Q: What does r2SCAN+D3(BJ) give for the ordered Mg0.2Cd0.4Zn0.4S(100) surface in Imm2 (7.9 Å thick layer) (remark: doubtful: it includes the strain energy of another functional's geometry)?
A: The surface energy is 0.64 J/m2.

Q: What does DFT-r2SCAN give for VSn2 in P6222?
A: The energy of formation is 0.16 eV/atom.

Q: What does DFT-r2SCAN give for Hg substituting for In in Y5InGa2 in Fmmm (1 in 4)?
A: The substitution energy is 0.31 eV.

Task: estimate the DFT-PBEsol result for ordered In0.5Al0.5Sb in Cm.
Answer: energy of formation 0.02 eV/atom

Q: What does DFT-r2SCAN give for neutral Cu_As in ordered Sr0.5Ca0.5CuAs in P-3m1 (cell size N_atoms = 24)?
A: The calculated gap between filled and empty levels is 0.000 eV.

Q: What does DFT-PBEsol give for Ag_Pd in SrPdAs in P6_3/mmc (site fraction 1/8) (remark: doubtful)?
A: The density of states within about 0.4 eV of the Fermi level is 0.596 states/eV per atom.

Task: estimate the DFT-PBEsol result for the (11-20) surface of Cu3Sn in P63/mmc (5.5 Å film) (remark: doubtful).
Answer: work function 4.34 eV

Task: estimate the r2SCAN+D3(BJ) result for Na3BrI2 in I4/mmm.
Answer: hole mass (harmonic mean over directions) 0.943 m_e